compound; space group; theory; result
YZr6NbN8; Fm-3m, no. 225; r2SCAN with the coupling to phonons; electronic specific heat coefficient γ calculated with r2SCAN 25.80 mJ/(mol K²)
Mg2SnSb2; P-3m1, no. 164; r2SCAN+rVV10; volume per atom 28 Å^3/atom
KZr2Ni2Bi2Sb; P3m1, no. 156; r²SCAN; "mass density 7.27 g cm⁻³; E_coh 4.17 eV atom⁻¹"
MgZnBr4; I41cd; r²SCAN; bulk modulus B 6 GPa